Computed values

trigonal LiNbO3, +2.4% [0001] uniaxial strain by GGA-PBE → hole effective mass (harmonic mean over directions) 2.056 m₀, E_strain 3.331 meV/atom, axial stress under uniaxial loading (tensile positive) 4.372 GPa
AlB7P8 (P-6m2), at 6 GPa by PBE+D3(BJ) → relative volume change -11.99 %